Formula	Space group	System	Theory	Remark	Result
amorphous Si₃N₄ with 4.3 NH₂ and 4.3 NH per 100 Å² of surface	-	reaction N-H* + TiI4 → N-TiI3* + HI, lateral cell area: 1.16 nm²	HSE06-D3(BJ)//r2SCAN+rVV10	r2SCAN+rVV10 missed its lab check on barriers; its edge-sharing tetrahedra may be unusually reactive; one patch of a glass that a learned potential made; the slab has a lower form	E_a from the adsorbed state 0.50 eV; E_TS relative to the separated reactants -1.35 eV; largest local barrier along the path, from an on-path minimum 0.92 eV
the aqueous cleavage of the Si-Si bond of SiH(GeH3)2-SiH3 (a cluster model of SiGe) by water	-	3 further explicit waters, in pure water, direct path with no adduct	PBE0-D3(BJ)/SMD//B3LYP-D4	this method missed its lab check	activation free energy at 25 °C (largest rise from the reactants or any earlier minimum) 144.0 kJ/mol; log10(k_Eyring/s⁻¹) per bond at 25 °C in pure water -12.4
clean a-InGaZnO₄ slab	-	reaction AlCl3 → AlCl2* + Cl* (dissociative adsorption), periodic cell with a 1.16 nm² cross section	HSE06-D3(BJ)//r2SCAN+rVV10	not checked against measurements; one patch of a glass that a learned potential made	reactant adsorption energy (negative if bound) -3.96 eV; ΔE from reactants at infinite separation to product -4.22 eV
the aqueous cleavage of the Si-O bond of Si(NH2)3-OSiH3 (a cluster model of silicon oxynitride) by H3PO4	-	3 further explicit waters, etchant at 1 mol/L, an alternative to the lowest path found, associative path	ωB97M-V/C-PCM//B3LYP-D4	this method missed its lab check	activation free energy at 25 °C (largest rise from the reactants or any earlier minimum) 113.4 kJ/mol
aqueous-phase silicon–nitrogen bond scission by HF in silicon oxynitride modeled as the Si(OSiH₃)₂(OH)-NHSiH₃ cluster	-	3 additional explicit water molecules, 1 M etchant, associative pathway, not the lowest path found	ωB97M-V/SMD//B3LYP-D4	this method missed its lab check; ωB97M-V's Si-N barriers are far below those from measured etch rates	activation free energy at 25 °C (largest rise from the reactants or any earlier minimum) 56.3 kJ/mol
wz-Al₀.₆₇Sc₀.₃₃N with a cation-site Y concentration of 16.7%	-	(0001) thin film under +1% biaxial strain, one quasirandom Al₂₄Sc₁₆Y₈N₄₈ supercell	PBEsol	the same calculation in r2SCAN+rVV10 missed its lab check	kt2 (electromechanical coupling) 35.9 %
Cd₂Sr	Imma	relaxed using the r2SCAN functional, a the shortest axis and c the longest	HSE06 + Boltzmann transport with a constant mean free path	the same calculation in r2SCAN missed its lab check	initial slope dρ_H/dB of the ordinary Hall resistivity for B ∥ a at 295 K (negative if electron-like) -2.33 ×10⁻¹⁰ m³/C; initial slope dρ_H/dB of the ordinary Hall resistivity for B ∥ b at 295 K (negative if electron-like) 1.64 ×10⁻¹⁰ m³/C; normal Hall coefficient at 295 K in a weak magnetic field parallel to c (negative for n-type conduction) 1.17 ×10⁻¹⁰ m³/C; orientationally averaged weak-field ordinary Hall coefficient at 295 K 0.161 ×10⁻¹⁰ m³/C
Si-I	-	Ge–Fe defect pair (Ge_Si–Feᵢ), charge +1, spin 3/2, about Cs symmetry, nucleus: Si with 3 Si at 2.35 Å and 1 Ge at 2.39 Å, 4.62 Å from the atom with the most spin	DD-PBE0 on HSE06 geometries	-	net unpaired spin inside the atomic Voronoi polyhedron 0.008 electrons
the gas-phase dissociative electron attachment e⁻ + PO2Cl → PO2 + Cl⁻	-	-	B2GP-PLYP-D3(BJ)//ωB97X-D3(BJ)	not checked against measurements	thermochemical onset at 0 K -0.14 eV
an antiparallel bilayer of ZrSe2 in AbC AcB stacking	-	at -4% biaxial strain, sites lettered from the bottom, anions in capitals	rev-vdW-DF2	not checked against measurements; rough, as the gap is nearly or fully closed; sensitive to the choice of valence shells	vertical distance between the nearest atomic planes of adjacent layers 3.053 angstrom
amorphous In-Ga oxide (In:Ga = 3:1)	-	Ga atom (with a share of the trapped electrons; neighbours O at 1.88, 1.90 and 1.93 Å; nearest metal In at 2.69 Å; 1.7 Å from the defect) at an O vacancy holding one H (charge -1; as H on metal; the missing O was bonded to 1 In and 2 Ga; nearest metals Ga at 1.7 Å, Ga at 1.9 Å, In at 2.0 Å, In at 3.2 Å and Ga at 3.2 Å)	HSE06 ΔSCF on r2SCAN geometries	not checked against measurements; a learned potential made the glass; it may ionize in a larger cell; metals trap two of the electrons, and in HSE06 such forms are almost never as stable as charge +1; without the cell's charged background, about 0.2 eV higher per unit of positive charge	Ga 2p core-level binding energy shift relative to the Ga average in the defect-free film -0.81 eV
OH adsorbed on Rh(211) precovered with 7.5 O per nm²	-	1.07 nm² cell	optB88-vdW//rev-vdW-DF2	the same calculation in rev-vdW-DF2 missed its lab check on clean surfaces	E_form using H₂O gas and H₂ gas as references -0.09 eV; adsorption energy difference from the bare surface (positive if weaker) 0.53 eV
gas-phase dissociative ionization e⁻ + AsH2(OtBu) → AsH2⁺ + OtBu + 2 e⁻	-	-	CCSD(T)//ωB97X-D3(BJ)	not checked against measurements	thermochemical onset at 0 K 12.21 eV
V2N	P-31m	Co migration by the vacancy mechanism, on V's site, paired with a vacancy of V	RPBE on r2SCAN geometries	-	local magnetic moment on Co in the transition state 0.24 μ_B
m-HfO₂ (001) slab in vacuum (P21/c, 5 cation layers)	-	unpassivated	one-shot HSE06 on r2SCAN+rVV10 orbitals and geometries	this method missed its lab check; the k-mesh can miss a band edge	ionisation potential from the bulk valence band maximum averaged over the two faces 8.52 eV
CSi	F-43m	60° perfect dislocation, Burgers vector 1/2⟨110⟩, line along ⟨110⟩, glide plane (111), core structure: Si core: glide set, with a 5/7 ring and its core atoms paired along the line; C core: glide set, with a 5/7 ring and a single period, dipole array with cores 15 Å apart	r2SCAN	not checked against measurements	minimum bond angle at the C core 97 degrees; largest bond angle in the C core 142 degrees; minimum relative change in atomic Voronoi volume at the C core, relative to bulk -11.2 %; max. ΔV/V_bulk of the atomic Voronoi cells at the C core 14.0 %
layered hexagonal (held flat) ZnO with Sc on 4.17% of the cation sites and compensating vacancies on 2.08% of the cation sites	-	stress-free, one quasi-random Zn45Sc2O48 cell	PBEsol	-	unit-cell edge length a 3.420 angstrom; c-axis lattice parameter 4.479 angstrom
gas-phase reaction SiH3(StBu) → SiH2 + tBuSH	-	-	ωB97M-V//PBE0-D3(BJ)	not checked against measurements; the saddle lies below the separated products	ΔH‡ (298 K), one step 256.9 kJ/mol; ΔG‡ (298 K, 1 bar), one step 256 kJ/mol; ΔG‡ (500 K, 1 bar), one step 256 kJ/mol; ΔG‡ (700 K, 1 bar), one step 255 kJ/mol
Ta((CH3)3CNH)N adsorbed on N-terminated ε-TaN(10-11)	-	-	optB88-vdW//rev-vdW-DF2	the same calculation in rev-vdW-DF2 missed its lab check	E_f (vs. Ta(s), CH₄(g), NH₃(g), H₂(g)) -0.09 eV
gaseous ZnMe(NEt2)	-	name: (diethylamido)(methyl)zinc	ωB97M-V//ωB97X-D3(BJ)	-	ΔE_relax (cation, neutral geometry → cation geometry) -0.18 eV
an isolated pair of neutral H and Pt atoms	-	lowest electronic state found, classical scattering by the repulsive part of the potential, by centre-of-mass energy	scalar-relativistic PBE0	not checked against measurements	transport cross section at 100 eV 1.16 Å²; transport cross section at 300 eV 0.593 Å²; transport cross section at 1000 eV 0.233 Å²; transport cross section at 3000 eV 0.0860 Å²
gas-phase reaction RhCp(CO)2 → RhCp(CO) + CO	-	-	a collision-limit estimate on PBE0-D3(BJ) with Lindemann falloff	not checked against measurements; a ground state's spin is unsure	log10 of the upper limit to the rate constant in s⁻¹ at 300 °C in 100 Pa of N₂ -3.7
gaseous Zr(NEt2)4	-	name: tetrakis(diethylamido)zirconium	binary-encounter-Bethe (BEB) theory on Hartree-Fock orbitals with an ωB97M-V threshold	not checked against measurements; Hartree-Fock's electronic state may differ from DFT's	total cross section for ionization by electron impact at 50 eV 51.9 Å²; total cross section for ionization by electron impact at 70 eV 55.5 Å²; total cross section for ionization by electron impact at 100 eV 54.4 Å²; total cross section for ionization by electron impact at 200 eV 43.3 Å²; total cross section for ionization by electron impact at 500 eV 25.5 Å²; total cross section for ionization by electron impact at 1000 eV 15.4 Å²
organosilicate glass (SiCOH) with CH3/Si = 2/3 (Si₂₇C₁₈O₄₅H₅₄ model)	-	reaction Si-CH3 + H2 → Si-H + CH4 of one molecule with one Si-CH3 bond, lowest of all such bonds tested	rev-vdW-DF2 on r2SCAN+rVV10 geometries	barely checked against measurements; the glass is a bond-switching model; probably about 0.2 eV too low, to judge by coupled cluster on molecules	TS energy (relative to the isolated molecule and bare glass) 2.80 eV
α-quartz SiO₂(0001) with 9.7 geminal OH groups per nm²	-	etch step (*O)SiF3 + H2O(g) → *OH + SiF3(OH)(g) (H2O breaking the last Si-O back bond; once the site has reacted with 1 HF), lateral cell area of 1.44 nm²	ωB97M-V//r2SCAN+rVV10	not checked against measurements	adsorption energy before reaction (negative if bound) -0.39 eV; overall reaction energy, separated reactants to separated products 0.21 eV; most favorable ΔE_r among the sites examined, with reactants and products both at infinite separation 0.17 eV; energy of reaction from the isolated reactants to the adsorbed products, without desorption -0.32 eV; energy to desorb the gaseous product 0.53 eV
fluorinated α-Al₂O₃ (0001) surface with an F coverage of 15.3 nm⁻²	-	ligand transfer F* + SiCl4 → Cl* + SiFCl3, which hands Cl to a top Al atom (originally bonded to 3 O and 3 F; already with 1 Cl in place of as many F), lateral cell area of 1.37 nm²	transition-state theory on HSE06-D3(BJ)//r2SCAN+rVV10	r2SCAN+rVV10 missed its lab check on barriers; a higher saddle may lie on the way; a surface atom is also pulled from its site	log10 of the rate per empty site in s⁻¹ for gas-phase reactant at 1 Torr crossing the barrier at 150 °C -27.3; log10 of the rate per empty site in s⁻¹ for gas-phase reactant at 1 Torr crossing the barrier at 250 °C -21.6; log10 of the rate per empty site in s⁻¹ for gas-phase reactant at 1 Torr crossing the barrier at 350 °C -17.7; log10 k_ads→TS (s⁻¹) at 150 °C, adsorbed state as reactant -21.1; log10 k_ads→TS (s⁻¹) at 250 °C, adsorbed state as reactant -14.6; log10 k_ads→TS (s⁻¹) at 350 °C, adsorbed state as reactant -10.2
H interstitial in a metal–insulator–metal stack of amorphous Al₂O₃ with Pt(111) electrodes	-	interface #1, 1.1 Å from the electrode's outermost atomic layer, 9.9×10¹³/cm²	PBEsol	one site in one model; only its sign was checked against measurements	ΔΦ_e, positive for increasing effective work function -0.01 eV
silicon-rich hydrogenated amorphous silicon nitride (SiN:H) with 13% H (modelled as Si52N56H16)	-	reaction Si-N + NH3 → Si-NH2 + H-N of one molecule with one Si-N bond, at one 1.78 Å bond picked for a low transition state, with the attacked Si bonded to 3 N and 1 Si, and the leaving N to 3 Si at angles of 103° and 113° to the bond	r2SCAN on r2SCAN+rVV10 geometries	not checked against measurements; the glass is a bond-switching model	energy of the unreacted molecule adjacent to the bond vs. the isolated molecule and guest-free glass -0.67 eV
Mo((CH3)3CN)(NH) adsorbed on Mo/N-terminated β-Mo2N(001)	-	-	rev-vdW-DF2	the program warned about an electronic state	shortest bond from adsorbate Mo to surface Mo 2.66 angstrom; shortest N-Mo distance (adsorbate N, surface Mo) 2.07 angstrom; d(C–C) in the adsorbate 1.54 angstrom; longest Mo-N bond length in the adsorbate 1.92 angstrom; intra-adsorbate C–N bond length 1.46 angstrom
gaseous triethoxyborane (B(OEt)3)	-	C atom (bonded to 3 H and C; one of 3 alike), single molecule in vacuum	HSE06 ΔSCF on r2SCAN+rVV10 geometries	-	binding energy E_b of the carbon 1s level with respect to the vacuum level on a scale anchored to one measured peak 290.52 eV; C 1s core-level shift with respect to C bound to 4 H atoms in gaseous CH₄ -0.32 eV
cyclopentadiene adsorbed on Hf/N-terminated HfN(100)	-	-	rev-vdW-DF2	the program warned about an electronic state	adsorption-induced change in zero-point energy -0.03 eV; Bader net charge Q_ads -1.19 e; adsorption-induced work function shift Δφ for a surface area of 1.03 nm² per adsorbate 0.30 eV; wavenumber of the stiffest harmonic adsorbate mode 3065 1/cm
SiO₂-covered Si₃N₄	-	Si dangling bond (backed by three N) (charge +1; 6.4 Å into the amorphous Si3N4 from the interface; nearest its centre are Si at 0.0 Å, N at 1.7 Å and N at 1.7 Å) in a stack	PBEsol on HSE06 geometries	atoms' shifts narrowly missed their lab check; one small model of the interface	defect-induced initial-state N 1s binding-energy shift averaged over 2 atoms 3.4 Å from the defect center 0.54 eV; change in initial-state N 1s binding energy caused by the defect at one atom 3.5 Å from its centre 0.50 eV